Relaxed structures from a DFT study of Hf on Ga's site near the interface of amorphous HfO2 on amorphous InGaZnO4

They can include metastable forms and reference structures, such as a clean host or a free molecule. Learned potentials proposed many of the starting structures, and made any amorphous part.

A periodic cell (Ga19Hf41In20O160Zn20, net moment 1 μB), relaxed in r2SCAN:
260
Lattice="11 0 0 0 11 0 0 0 26.3517" pbc="T T T"
O 7.835 1.057 0.06
O 6.006 8.404 0.107
In 1.68 9.318 0.238
O 4.334 5.714 0.42
O 5.136 0.093 0.454
Ga 0.806 4.343 0.712
O 3.397 8.274 0.659
In 9.5 2.158 0.912
O 10.305 5.587 0.87
Zn 5.183 2.03 1.005
O 0.184 7.948 1.121
O 7.586 9.784 1.529
Zn 6.952 7.537 1.61
O 7.14 5.455 1.709
In 4.791 9.579 1.818
O 0.693 10.293 1.847
In 1.83 1.046 1.904
In 9.65 9.552 1.887
O 0.681 2.839 1.968
O 1.798 5.371 1.964
Zn 7.228 0.602 2.072
O 3.603 2.16 2.189
In 3.608 6.601 2.198
Ga 8.954 5.532 2.261
O 8.759 7.479 2.321
O 6.576 2.424 2.352
Ga 0.631 6.776 2.489
O 9.219 0.854 2.657
O 9.178 3.673 2.663
O 5.319 7.764 2.782
O 3.151 10.46 2.828
Zn 2.897 3.789 2.872
Zn 6.175 4.213 2.923
O 1.969 7.832 3.132
O 4.472 4.887 3.424
O 5.804 10.862 3.395
O 10.433 5.944 3.649
Ga 1.57 9.618 3.581
Zn 4.192 0.952 3.714
Zn 8.099 2.448 3.842
In 0.053 3.838 3.803
O 10.311 9.29 3.953
O 1.168 0.627 4.091
O 7.672 5.998 4.538
In 10.154 0.374 4.63
O 1.952 4.011 4.566
In 9.119 7.604 4.584
In 5.771 7.185 4.734
Ga 6.794 10.392 4.847
O 6.754 3.301 5.027
O 3.64 6.789 4.966
O 7.272 8.667 5.002
O 8.132 0.707 5.215
O 10.2 2.649 5.257
O 3.704 1.752 5.392
O 2.013 9.435 5.434
In 3.662 4.75 5.509
Ga 7.281 4.826 5.911
In 1.966 0.654 6.07
Zn 5.395 2.204 6.076
Ga 2.948 8.007 6.099
O 5.928 0.13 6.316
O 5.633 5.602 6.293
O 9.886 7.521 6.574
O 10.93 10.725 6.556
O 4.709 8.509 6.665
Zn 0.343 8.801 6.844
Ga 10.641 3.116 6.992
Ga 7.733 1.049 7.057
O 8.312 4.934 7.448
Ga 4.79 10.186 7.409
O 3.263 4.391 7.527
O 1.829 7.486 7.47
O 0.982 1.929 7.634
O 0.027 4.821 7.571
Zn 5.521 7.003 7.635
O 6.471 2.289 7.701
O 3.055 10.748 7.691
O 9.196 2.21 7.801
Ga 9.703 6.162 7.776
Zn 1.769 5.588 8.01
O 8.402 10.665 8.065
In 10.354 0.429 8.484
O 7.155 7.305 8.631
In 7.832 3.485 8.96
O 5.639 10.412 9.015
Zn 2.15 2.103 9.104
O 4.502 6.347 9.137
O 0.496 9.575 9.062
Ga 4.23 4.397 9.162
In 7.408 9.241 9.155
Ga 2.329 9.898 9.188
Zn 5.583 1.352 9.419
O 4.001 2.531 9.513
O 10.077 6.784 9.553
O 3.663 8.794 9.813
O 6.057 4.394 9.934
O 2.434 5.263 10.005
O 7.207 1.926 10.302
O 2.346 0.292 10.372
In 6.252 6.494 10.407
Ga 3.195 7.011 10.374
O 10.111 1.042 10.486
O 8.932 9.431 10.637
Hf 10.776 8.429 10.682
O 8.918 4.036 10.751
O 1.46 2.578 10.908
Ga 4.745 9.763 11.02
Ga 9.582 5.79 11.118
O 1.647 7.785 11.109
O 6.29 8.684 11.118
In 8.282 0.512 11.332
O 5.194 0.482 11.425
Zn 0.752 0.658 11.463
Ga 1.793 4.26 11.492
In 3.55 1.716 11.582
Zn 6.925 3.321 11.713
O 7.867 6.319 11.653
O 4.487 6.637 11.832
O 0.127 5.015 11.904
O 3.585 3.813 12
O 10.062 7.392 12.306
In 9.936 3.056 12.369
O 0.434 9.75 12.369
In 8.113 8.435 12.461
O 3.72 9.205 12.667
Ga 4.487 5.1 12.834
O 8.06 2.063 12.899
Ga 1.871 8.572 12.879
O 6.171 4.389 13.143
O 8.271 10.455 13.136
O 0.015 1.454 13.189
Zn 5.21 7.972 13.31
O 2.94 0.929 13.421
O 1.464 3.828 13.567
Zn 7.696 5.744 13.621
O 1.908 6.794 13.611
Zn 10.318 10.626 13.749
O 9.472 4.559 13.878
O 6.961 7.556 13.877
Hf 0.429 5.456 14.072
Zn 3.489 10.287 14.361
Hf 1.639 2.014 14.47
O 4.253 5.53 14.64
Hf 7.687 0.968 14.706
O 1.925 8.947 14.842
O 5.877 2.266 15.127
O 4.608 8.266 15.188
O 9.362 0.013 15.381
Hf 5.66 4.235 15.369
Hf 2.975 7.09 15.4
O 7.347 5.195 15.539
O 0.98 0.374 15.679
O 10.318 6.035 15.729
O 6.454 10.793 15.747
O 8.672 2.409 15.778
O 3.1 2.672 15.803
O 0.335 2.894 15.818
O 1.74 5.454 15.912
Hf 9.162 4.364 16.109
O 3.91 10.648 16.186
Hf 4.676 1.394 16.567
Hf 10.3 1.309 16.676
Hf 5.684 9.158 16.704
Hf 1.109 9.656 16.791
O 7.35 8.082 16.984
O 10.628 8.201 17.146
O 2.211 7.791 17.162
O 5.41 4.304 17.314
Hf 1.837 3.451 17.359
Hf 0.512 6.369 17.429
O 10.808 4.324 17.593
O 4.878 7.41 17.767
O 8.262 4.755 17.871
O 10.453 10.594 17.855
O 5.895 1.505 18.101
Hf 6.64 6.192 18.126
Hf 8.909 8.773 18.171
O 1.027 1.903 18.322
O 9.324 2.002 18.335
O 3.479 2.364 18.264
O 2.253 10.238 18.264
O 2.042 5.18 18.561
O 5.122 9.874 18.6
O 7.919 10.45 18.629
Hf 3.477 8.509 19.014
Hf 5.208 3.28 19.192
O 8.002 7.223 19.228
Hf 9.74 3.838 19.279
O 10.515 6.127 19.286
Hf 2.507 0.863 19.611
Hf 9.558 0.46 19.661
O 5.721 5.382 19.671
O 1.593 7.807 19.715
Hf 6.245 0.233 19.805
O 9.898 8.891 19.992
O 6.809 2.592 20.212
O 4.511 1.291 20.359
Hf 1.313 5.793 20.376
O 0.446 0.209 20.539
O 8.529 4.827 20.482
O 0.373 4.026 20.644
O 2.928 9.979 20.586
O 4.2 7.634 20.655
O 9.609 2.259 20.792
O 4.112 3.855 20.792
Hf 9.191 6.716 20.898
O 8.034 0.209 20.985
Hf 0.706 9.161 21.048
O 2.207 2.015 21.301
O 5.931 9.917 21.48
Hf 4.604 5.748 21.594
Hf 7.538 3.584 21.792
O 0.086 7.008 21.753
Hf 0.326 2.259 21.863
O 7.873 7.831 21.892
O 2.484 5.949 21.979
Hf 4.073 2.348 22.307
O 6.44 5.225 22.265
Hf 4.105 9.243 22.253
Hf 7.843 9.786 22.43
O 2.01 8.703 22.583
O 10.04 9.572 22.552
O 3.969 0.242 22.826
O 8.866 5.553 22.83
O 6.104 2.458 22.881
O 5.021 7.394 23.085
O 4.08 4.303 23.205
O 8.664 2.867 23.326
O 0.554 0.823 23.425
O 0.358 3.415 23.5
Hf 1.466 6.976 23.456
Hf 7.19 6.714 23.559
O 8.466 0.08 24.037
O 7.183 8.751 24.128
O 3.197 2.127 24.273
Hf 9.618 4.427 24.384
Hf 10.355 10.418 24.381
O 3.903 9.279 24.493
O 6.07 0.311 24.554
Hf 7.225 2.021 24.613
O 0.033 6.025 24.591
O 2.893 6.354 24.696
Hf 4.07 0.253 24.862
O 5.837 5.838 24.876
O 0.564 8.624 24.881
Hf 1.145 2.067 24.984
Hf 3.936 4.356 25.171
O 8.447 6.345 25.228
Hf 4.532 7.429 25.31
O 8.156 3.633 25.649
O 5.497 3.056 25.719
Hf 7.223 10.028 25.789
O 10.75 0.799 25.905
O 10.682 3.329 25.91
Hf 10.104 7.275 25.877
O 9.254 9.24 25.907
O 2.193 3.696 25.995
O 2.329 0.39 26.1
Zn 6.774 4.859 26.273

A periodic cell (Ga19Hf41In20O160Zn20, charge +1), relaxed in r2SCAN:
260
Lattice="11 0 0 0 11 0 0 0 26.3517" pbc="T T T"
O 7.878 1.05 0.057
O 6.055 8.412 0.108
In 1.722 9.326 0.229
O 4.387 5.719 0.439
O 5.178 0.105 0.468
Ga 0.888 4.35 0.712
O 3.438 8.281 0.669
In 9.541 2.176 0.878
O 10.398 5.62 0.903
Zn 5.231 2.042 0.986
O 0.207 7.986 1.121
O 7.642 9.787 1.533
Zn 6.991 7.533 1.6
O 7.196 5.457 1.683
In 4.838 9.584 1.816
In 1.894 1.061 1.896
In 9.705 9.57 1.867
O 0.75 10.312 1.86
Zn 7.269 0.617 2.042
O 0.76 2.858 1.983
O 1.853 5.376 1.992
O 3.663 2.179 2.196
Ga 9.005 5.538 2.245
In 3.643 6.619 2.197
O 8.793 7.479 2.33
O 6.613 2.447 2.359
Ga 0.655 6.782 2.466
O 9.255 0.892 2.649
O 9.232 3.689 2.644
O 5.362 7.768 2.788
O 3.208 10.471 2.844
Zn 2.954 3.796 2.905
Zn 6.179 4.244 2.853
O 1.99 7.839 3.131
O 5.86 10.882 3.383
O 4.517 4.909 3.473
Ga 1.623 9.631 3.568
Zn 4.253 0.969 3.704
O 10.472 5.958 3.658
Zn 8.131 2.483 3.817
In 0.111 3.868 3.782
O 10.336 9.323 3.951
O 1.223 0.66 4.094
O 7.679 6.017 4.548
In 9.133 7.625 4.538
In 10.198 0.421 4.59
O 1.998 4.022 4.6
In 5.797 7.199 4.749
Ga 6.861 10.407 4.82
O 3.678 6.837 4.976
O 7.296 8.678 5.003
O 6.81 3.292 5.055
O 8.188 0.71 5.224
O 10.23 2.698 5.231
O 3.753 1.782 5.38
O 2.052 9.457 5.433
In 3.662 4.817 5.554
Ga 7.288 4.838 5.906
Zn 5.444 2.213 6.05
In 2.017 0.702 6.064
Ga 3.002 8.044 6.129
O 5.983 0.14 6.292
O 5.649 5.616 6.328
O 9.914 7.566 6.517
O 10.981 10.773 6.518
O 4.761 8.505 6.714
Zn 0.396 8.835 6.702
Ga 10.644 3.167 6.964
Ga 7.733 1.032 7.064
O 8.338 4.953 7.433
O 1.826 7.518 7.439
Ga 4.873 10.2 7.408
O 1.006 2.001 7.603
O 3.276 4.519 7.585
O 0.047 4.86 7.575
O 6.46 2.286 7.707
Ga 9.723 6.199 7.69
Zn 5.57 6.993 7.709
O 3.141 10.784 7.656
O 9.194 2.24 7.752
Zn 1.769 5.677 8.097
O 8.44 10.658 8.074
In 10.388 0.498 8.398
O 7.22 7.304 8.672
In 7.804 3.487 8.932
O 0.618 9.637 8.961
O 5.694 10.465 9.01
Zn 2.07 2.308 9.145
In 7.44 9.255 9.207
Ga 2.456 10.055 9.214
Ga 4.216 4.543 9.25
O 4.543 6.454 9.252
Zn 5.524 1.415 9.446
O 10.172 6.856 9.465
O 3.965 2.691 9.573
O 6.106 4.474 10.013
O 3.663 8.91 9.96
O 2.45 5.386 10.115
O 2.247 0.496 10.282
O 7.216 1.939 10.269
O 10.141 0.948 10.386
Hf 10.874 8.596 10.433
In 6.342 6.583 10.532
O 9.001 3.985 10.63
Ga 3.228 7.132 10.55
O 9.012 9.324 10.68
Ga 9.619 5.697 10.835
O 1.345 2.755 10.923
O 6.405 8.745 11.086
Ga 4.872 9.845 11.132
O 1.566 7.85 11.183
In 8.35 0.583 11.322
O 5.109 0.659 11.348
Zn 0.724 0.729 11.519
In 3.444 1.842 11.593
Ga 1.705 4.403 11.617
O 8.162 6.472 11.633
Zn 6.801 3.291 11.708
O 0.031 5.23 11.894
O 4.57 6.705 11.905
O 3.448 3.889 12.212
O 0.219 9.803 12.271
In 9.877 3.182 12.462
In 8.367 8.444 12.599
O 4.126 9.37 12.764
O 7.957 2.111 12.875
Ga 4.477 5.177 12.903
O 8.076 10.496 13.049
O 10.781 1.459 13.148
O 6.187 4.464 13.139
Ga 1.123 8.281 13.052
O 10.375 7.486 13.23
O 2.593 0.958 13.273
O 2.003 6.615 13.513
Zn 5.368 8.133 13.458
O 1.071 3.835 13.581
Zn 7.729 5.738 13.724
Zn 10.23 10.667 13.833
O 7.082 7.542 13.883
O 9.362 4.579 13.954
Hf 0.208 5.671 14.119
Zn 3.299 10.309 14.177
Hf 1.424 2.054 14.482
Hf 7.404 0.941 14.62
O 4.274 5.491 14.731
O 1.824 8.828 14.73
O 5.633 2.222 15.061
Hf 2.974 7.063 15.314
O 4.645 8.209 15.315
O 0.626 0.247 15.441
Hf 5.669 4.194 15.417
O 8.96 10.849 15.359
O 8.406 2.332 15.712
O 7.341 5.162 15.672
O 6.064 10.794 15.707
O 2.867 2.591 15.821
O 0.071 2.743 15.917
O 1.632 5.567 15.856
O 10.182 5.99 15.878
O 3.304 10.729 16.051
Hf 9.177 4.233 16.199
Hf 4.517 1.233 16.529
Hf 9.978 1.117 16.551
Hf 1.272 9.716 16.725
Hf 5.824 9.001 16.76
O 7.499 8.009 16.924
O 2.355 7.825 17.134
O 10.772 8.229 17.117
O 5.37 4.252 17.339
Hf 0.569 6.382 17.45
Hf 1.76 3.349 17.466
O 10.864 4.314 17.635
O 10.501 10.587 17.8
O 5.062 7.37 17.886
O 5.851 1.448 18.026
O 8.298 4.593 17.957
Hf 9.021 8.724 18.14
O 3.464 2.259 18.242
Hf 6.738 6.085 18.151
O 9.328 1.954 18.284
O 2.238 10.247 18.342
O 5.096 9.897 18.495
O 7.96 10.386 18.534
O 2.096 5.126 18.554
O 1.024 1.987 18.659
Hf 3.534 8.48 19.013
Hf 5.207 3.188 19.155
O 8.107 7.162 19.202
Hf 9.825 3.748 19.304
O 10.579 6.111 19.312
Hf 9.672 0.396 19.632
Hf 6.309 0.231 19.736
Hf 2.55 0.83 19.674
O 5.836 5.269 19.698
O 1.658 7.757 19.687
O 9.976 8.943 19.959
O 6.837 2.479 20.157
O 4.552 1.258 20.355
Hf 1.379 5.752 20.378
O 8.635 4.753 20.541
O 0.518 0.155 20.6
O 4.263 7.578 20.647
O 3 9.91 20.602
O 0.414 4.021 20.722
O 9.692 2.175 20.753
O 4.155 3.814 20.787
O 8.106 0.149 20.903
Hf 9.254 6.665 20.919
Hf 0.789 9.111 21.037
O 2.267 1.982 21.375
O 5.981 9.909 21.429
Hf 4.671 5.705 21.588
Hf 7.518 3.523 21.73
O 0.158 7.012 21.746
Hf 0.379 2.22 21.867
O 7.905 7.819 21.851
O 2.547 5.92 21.986
Hf 4.181 9.215 22.248
Hf 4.117 2.32 22.318
O 6.514 5.195 22.28
Hf 7.899 9.769 22.386
O 2.079 8.677 22.595
O 10.072 9.546 22.561
O 4.03 0.213 22.831
O 6.149 2.404 22.87
O 8.961 5.647 22.863
O 5.089 7.379 23.084
O 4.152 4.279 23.209
O 8.697 2.897 23.254
O 0.612 0.806 23.447
O 0.399 3.387 23.512
Hf 1.533 6.954 23.452
Hf 7.248 6.72 23.555
O 8.512 0.111 24.005
O 7.255 8.754 24.11
O 3.255 2.106 24.287
Hf 9.694 4.412 24.337
Hf 10.396 10.415 24.365
O 3.957 9.26 24.505
O 6.119 0.297 24.565
Hf 7.298 1.991 24.578
O 0.096 6.015 24.601
O 2.957 6.337 24.702
Hf 4.121 0.234 24.863
O 5.892 5.834 24.881
O 0.612 8.624 24.88
Hf 1.202 2.064 24.995
Hf 4.014 4.352 25.176
O 8.485 6.341 25.269
Hf 4.583 7.42 25.314
O 8.252 3.593 25.621
O 5.577 3.061 25.713
Hf 7.277 10.019 25.782
O 10.789 0.813 25.913
O 10.755 3.358 25.921
Hf 10.156 7.273 25.864
O 9.301 9.249 25.898
O 2.272 3.685 26.008
O 2.378 0.385 26.114
Zn 6.894 4.857 26.228

A periodic cell (Ga19Hf41In20O160Zn20, charge +1), relaxed in HSE06:
260
Lattice="11 0 0 0 11 0 0 0 26.3517" pbc="T T T"
O 7.858 1.091 0.075
O 6.006 8.432 0.121
In 1.671 9.336 0.244
O 4.321 5.741 0.425
O 5.152 0.107 0.478
Ga 0.806 4.337 0.715
O 3.386 8.301 0.661
In 9.549 2.115 0.926
O 10.335 5.608 0.879
Zn 5.182 2.039 1.012
O 0.157 7.972 1.132
O 7.638 9.793 1.518
Zn 6.944 7.512 1.592
O 7.148 5.437 1.691
In 4.8 9.578 1.808
In 1.846 1.042 1.907
In 9.662 9.509 1.899
O 0.699 10.295 1.872
O 0.696 2.833 1.98
O 1.8 5.37 1.968
Zn 7.234 0.602 2.065
O 3.595 2.161 2.206
Ga 8.961 5.522 2.24
In 3.592 6.62 2.18
O 8.737 7.452 2.346
O 6.539 2.41 2.414
Ga 0.616 6.767 2.473
O 9.211 0.895 2.694
O 9.192 3.68 2.657
O 5.309 7.755 2.772
O 3.169 10.461 2.821
Zn 2.899 3.8 2.87
Zn 6.164 4.223 2.894
O 1.956 7.825 3.115
O 4.473 4.895 3.446
O 5.825 10.832 3.397
O 10.438 5.934 3.647
Ga 1.611 9.618 3.564
Zn 4.223 0.95 3.702
Zn 8.103 2.452 3.838
In 0.056 3.84 3.8
O 10.244 9.281 3.96
O 1.168 0.612 4.102
In 10.157 0.354 4.621
O 1.952 4.019 4.567
O 7.655 5.976 4.561
In 9.093 7.58 4.581
In 5.769 7.155 4.707
Ga 6.805 10.363 4.851
O 3.65 6.817 4.956
O 7.243 8.631 5.009
O 6.785 3.268 5.086
O 8.149 0.659 5.237
O 10.217 2.649 5.249
O 3.723 1.708 5.401
O 2.025 9.436 5.411
In 3.629 4.804 5.497
Ga 7.262 4.815 5.937
In 1.975 0.629 6.058
Zn 5.417 2.163 6.083
Ga 2.951 8.021 6.094
O 5.936 0.1 6.316
O 5.617 5.606 6.283
O 10.936 10.696 6.542
O 9.869 7.475 6.561
O 4.691 8.503 6.688
Zn 0.323 8.763 6.835
Ga 10.643 3.083 6.987
Ga 7.736 1.017 7.061
O 1.812 7.456 7.419
Ga 4.789 10.178 7.411
O 3.277 4.415 7.501
O 8.292 4.916 7.475
O 0.99 1.903 7.604
O 0.015 4.788 7.567
Zn 5.497 6.995 7.64
O 6.483 2.245 7.724
O 3.051 10.724 7.676
O 9.2 2.184 7.796
Ga 9.699 6.13 7.777
Zn 1.754 5.572 8.013
O 8.398 10.632 8.061
In 10.349 0.382 8.446
O 7.114 7.323 8.646
In 7.838 3.443 8.973
O 0.5 9.541 9.034
O 5.637 10.403 9.008
Zn 2.142 2.078 9.092
Ga 4.228 4.394 9.15
O 4.494 6.332 9.153
In 7.387 9.242 9.172
Ga 2.321 9.893 9.18
Zn 5.579 1.342 9.452
O 3.992 2.543 9.492
O 10.062 6.765 9.544
O 3.642 8.79 9.818
O 6.067 4.386 9.901
O 2.414 5.269 9.992
O 2.323 0.302 10.334
O 7.222 1.899 10.323
O 10.141 0.981 10.419
In 6.244 6.48 10.404
Ga 3.19 7.005 10.388
O 8.915 9.432 10.624
Hf 10.766 8.428 10.68
O 8.918 4.015 10.767
O 1.465 2.583 10.889
Ga 4.725 9.757 11.025
Ga 9.567 5.787 11.116
O 1.636 7.777 11.108
O 6.273 8.69 11.118
In 8.355 0.534 11.339
O 5.126 0.493 11.386
Zn 0.749 0.667 11.457
Ga 1.771 4.264 11.476
In 3.511 1.736 11.566
O 7.849 6.304 11.641
Zn 6.951 3.324 11.721
O 4.486 6.625 11.828
O 0.112 5.016 11.913
O 3.564 3.825 11.982
O 10.023 7.404 12.27
In 9.93 3.101 12.441
In 8.098 8.451 12.44
O 0.428 9.742 12.36
O 3.71 9.198 12.661
Ga 4.477 5.09 12.833
O 8.084 2.068 12.901
Ga 1.862 8.567 12.875
O 6.158 4.384 13.139
O 8.28 10.465 13.116
O 0.005 1.467 13.165
Zn 5.203 7.966 13.312
O 2.917 0.93 13.39
O 1.451 3.814 13.556
Zn 7.674 5.764 13.625
O 1.889 6.796 13.618
Zn 10.332 10.636 13.762
O 9.474 4.587 13.896
O 6.968 7.578 13.854
Hf 0.444 5.443 14.104
Zn 3.471 10.296 14.352
Hf 1.641 2.009 14.473
O 4.246 5.53 14.631
Hf 7.691 0.974 14.716
O 1.926 8.949 14.833
O 5.878 2.274 15.145
O 4.609 8.257 15.188
O 9.356 0.027 15.379
Hf 5.65 4.241 15.378
Hf 2.971 7.103 15.399
O 7.336 5.196 15.53
O 0.967 0.363 15.657
O 10.319 6.033 15.743
O 8.684 2.422 15.772
O 3.099 2.66 15.8
O 0.352 2.892 15.818
O 6.464 10.799 15.75
O 1.739 5.459 15.907
Hf 9.142 4.38 16.123
O 3.927 10.653 16.168
Hf 4.681 1.395 16.58
Hf 10.303 1.317 16.677
Hf 5.683 9.164 16.705
Hf 1.106 9.655 16.797
O 7.345 8.084 17
O 2.204 7.793 17.154
O 10.63 8.202 17.153
O 5.407 4.322 17.319
Hf 1.836 3.446 17.361
Hf 0.512 6.367 17.434
O 10.802 4.319 17.592
O 4.88 7.429 17.776
O 10.458 10.598 17.843
O 8.253 4.769 17.878
O 5.9 1.52 18.112
Hf 6.637 6.206 18.146
Hf 8.91 8.775 18.174
O 1.034 1.902 18.32
O 9.329 1.997 18.331
O 3.484 2.368 18.26
O 2.26 10.239 18.261
O 2.029 5.181 18.557
O 5.124 9.891 18.592
O 7.926 10.452 18.633
Hf 3.484 8.521 19.025
Hf 5.209 3.285 19.2
O 8.011 7.232 19.24
Hf 9.749 3.828 19.284
O 10.52 6.129 19.291
Hf 2.513 0.863 19.617
Hf 9.571 0.449 19.66
O 5.718 5.388 19.682
O 1.604 7.81 19.716
Hf 6.253 0.242 19.803
O 9.907 8.926 19.988
O 6.806 2.607 20.229
O 4.514 1.301 20.361
Hf 1.31 5.797 20.375
O 0.466 0.209 20.539
O 8.543 4.822 20.487
O 2.938 9.984 20.585
O 0.372 4.031 20.653
O 4.205 7.646 20.666
O 9.645 2.242 20.768
O 4.123 3.861 20.804
Hf 9.191 6.713 20.901
O 8.042 0.212 20.981
Hf 0.715 9.162 21.044
O 2.216 2.018 21.306
O 5.942 9.927 21.48
Hf 4.601 5.758 21.604
O 0.091 7.019 21.747
Hf 7.522 3.615 21.8
Hf 0.335 2.257 21.863
O 7.892 7.84 21.907
O 2.482 5.952 21.977
Hf 4.078 2.355 22.312
O 6.435 5.254 22.276
Hf 4.116 9.254 22.255
Hf 7.849 9.795 22.427
O 2.016 8.71 22.582
O 10.043 9.584 22.562
O 3.989 0.254 22.838
O 8.855 5.557 22.831
O 6.112 2.482 22.906
O 5.02 7.413 23.092
O 4.078 4.308 23.212
O 8.686 2.865 23.286
O 0.556 0.833 23.436
Hf 1.478 6.983 23.447
O 0.365 3.41 23.51
Hf 7.19 6.735 23.568
O 8.468 0.098 24.045
O 7.18 8.774 24.129
O 3.198 2.128 24.285
Hf 9.632 4.425 24.357
Hf 10.362 10.424 24.38
O 3.911 9.295 24.495
O 6.079 0.334 24.584
Hf 7.261 2.022 24.594
O 0.04 6.033 24.577
O 2.9 6.371 24.697
Hf 4.082 0.262 24.87
O 5.833 5.871 24.888
O 0.58 8.637 24.893
Hf 1.152 2.076 24.985
Hf 3.929 4.379 25.173
O 8.461 6.379 25.225
Hf 4.53 7.453 25.311
O 8.146 3.66 25.576
O 5.486 3.099 25.758
Hf 7.245 10.042 25.79
O 10.774 0.796 25.918
O 10.668 3.326 25.928
Hf 10.118 7.283 25.858
O 9.268 9.243 25.887
O 2.187 3.707 25.995
O 2.342 0.388 26.125
Zn 6.76 4.836 26.252
